DFT results

## Ga3CuLa3Ge2 in P-62m, no. 189
r²SCAN results
modulus of the copper nuclear quadrupole coupling e²Qq/h: 8.60 MHz
highest Cu NQR frequency: 4.30 MHz
principal EFG component Vzz at the Ga site: -4.65 ×10²¹ V/m²
gallium electric field gradient (EFG) asymmetry parameter: 0.76
modulus of the gallium nuclear quadrupole coupling e²Qq/h: 19.2 MHz
highest Ga NQR frequency: 10.5 MHz

## In2Ca2Sr2N in I41/amd, no. 141
r²SCAN results
modulus of the calcium nuclear quadrupole coupling e²Qq/h: 5.08 MHz
highest Ca NQR frequency: 1.08 MHz
principal EFG component Vzz at the In site: -4.52 ×10²¹ V/m²
indium electric field gradient (EFG) asymmetry parameter: 0.89
modulus of the indium nuclear quadrupole coupling e²Qq/h: 84.4 MHz
highest In NQR frequency: 13.1 MHz

## CsSrRhF6 in Imma
r²SCAN results
modulus of the strontium nuclear quadrupole coupling e²Qq/h: 60.4 MHz
highest Sr NQR frequency: 9.45 MHz
principal EFG component Vzz at the Rh site: 11.1 ×10²¹ V/m²
rhodium electric field gradient (EFG) asymmetry parameter: 0.06

## Ta3GeB2 in P63/mmc, no. 194
r²SCAN results
modulus of the boron nuclear quadrupole coupling e²Qq/h: 0.068 MHz
highest B NQR frequency: 0.034 MHz

## WNiCa2O6 in C2/m, no. 12
r²SCAN+U results
modulus of the nickel nuclear quadrupole coupling e²Qq/h: 4.42 MHz
highest Ni NQR frequency: 2.21 MHz
principal EFG component Vzz at the W site: 4.44 ×10²¹ V/m²
tungsten electric field gradient (EFG) asymmetry parameter: 0.99

## BiZnCa2As in P21/m, no. 11
r²SCAN+rVV10 results
modulus of the bismuth nuclear quadrupole coupling e²Qq/h: 129 MHz
highest Bi NQR frequency: 20.9 MHz
principal EFG component Vzz at the As site: 9.13 ×10²¹ V/m²
arsenic electric field gradient (EFG) asymmetry parameter: 0.61
modulus of the arsenic nuclear quadrupole coupling e²Qq/h: 68.7 MHz
highest As NQR frequency: 36.4 MHz

## Ru5Hf2B2Sb in P4/mbm, no. 127
r²SCAN results
modulus of the boron nuclear quadrupole coupling e²Qq/h: 0.151 MHz
highest B NQR frequency: 0.086 MHz
principal EFG component Vzz at the Sb site: 14.8 ×10²¹ V/m²
antimony electric field gradient (EFG) asymmetry parameter: 0.00
modulus of the antimony nuclear quadrupole coupling e²Qq/h: 194 MHz
highest Sb NQR frequency: 58.2 MHz

## GaIn2Se4 in I-42m, no. 121
r²SCAN+rVV10 results
modulus of the gallium nuclear quadrupole coupling e²Qq/h: 21.8 MHz
highest Ga NQR frequency: 10.9 MHz
principal EFG component Vzz at the Se site: -18.9 ×10²¹ V/m²
selenium electric field gradient (EFG) asymmetry parameter: 0.32